First-principles data

Within HSE06, the (001) surface of WPt8 (I4/mmm) (7.8 Å film) is found to have a density of states within about 0.2 eV of the Fermi energy of 0.817 states/eV per atom.

An atomically thin sheet of TiMoReS6 (Cm, No. 8) (2 layers) was studied in LDA, where its density of states within about 0.2 eV of the Fermi energy equals 0.219 states/eV per atom.

Within PBEsol, the (010) surface of NbRu4CuAl4 (Amm2) (4.2 Å film) is found to have a density of states within about 0.2 eV of the Fermi energy of 0.770 states/eV per atom.

Within HSE06, LaScPt2Zn (I-4m2, No. 119) is found to have a density of states within about 0.2 eV of the Fermi energy of 0.548 states/eV per atom.

The (11-20) facet of C40 VSi2 (P6_222, No. 180) (5.3 Å film) was studied in r2SCAN+D3(BJ), where its density of states within about 0.2 eV of the Fermi energy equals 0.694 states/eV per atom.

Within HSE06, La2GaTe (R-3m, No. 166) is found to have a density of states within about 0.2 eV of the Fermi energy of 0.446 states/eV per atom and a mean Fermi velocity ⟨vF⟩ of 5.052 10⁵ m/s.

A film, in (110) orientation, of V3W6Cr2 (about 8 Å thick (on the ordered crystal's own axes)) was studied in vdW-DF3-opt2, where its density of states within about 0.2 eV of the Fermi energy equals 0.873 states/eV per atom.

A (100) film of Pd2ZnIn2 (about 10 Å thick (on the ordered crystal's own axes), with Tl for the outermost In) was studied in HSE06, where its density of states within about 0.2 eV of the Fermi energy equals 0.356 states/eV per atom.

The (110) facet of Co2GaGe (Fm-3m, No. 225) (6.1 Å film) was studied in r2SCAN, where its density of states within about 0.2 eV of the Fermi energy equals 0.549 states/eV per atom, its spin polarisation in the vicinity of the Fermi level equals -4.11 % and its largest local magnetic moment (spin contribution) equals 0.766 μB.

A film, in (010) orientation, of Sc6Zn5Sn (about 7 Å thick ({110} on the underlying cubic axes), with Zr for the outermost Sc) was studied in PBEsol, where its density of states within about 0.2 eV of the Fermi energy equals 1.271 states/eV per atom.

The (010) facet of La3Rh2In3 (C2/m, No. 12) (11.9 Å film) was studied in HSEsol, where its density of states within about 0.2 eV of the Fermi energy equals 0.548 states/eV per atom.

Within MS-B86bl, the (100) facet of Sr2Ag2In (C2/c, No. 15) (10.3 Å film) is found to have a density of states within about 0.2 eV of the Fermi energy of 0.596 states/eV per atom.

The (10-11) facet of Fe2CoNi2 (R-3m, No. 166) (4.3 Å film) was studied in PBEsol, where its density of states within about 0.2 eV of the Fermi energy equals 1.206 states/eV per atom, its spin polarisation in the vicinity of the Fermi level equals -62.36 % and its largest local magnetic moment (spin contribution) equals 2.817 μB.

The (110) facet of K2RuBr6 (C2/m, No. 12) (11.7 Å film) was studied in BLYP, where its density of states within about 0.2 eV of the Fermi energy equals 0.707 states/eV per atom, its spin polarisation in the vicinity of the Fermi level equals -100 % and its largest local magnetic moment (spin contribution) equals 1.289 μB.

Within WC, a film, in (100) orientation, of SrPtAuSn2 (about 9 Å thick (on the ordered crystal's own axes), with Ge for the outermost Sn) (remark: doubtful) is found to have a density of states within about 0.2 eV of the Fermi energy of 0.543 states/eV per atom.

The (010) surface of YZr5N6 (C2/m) (14.6 Å film) was studied in LDA, where its density of states within about 0.2 eV of the Fermi energy equals 0.324 states/eV per atom.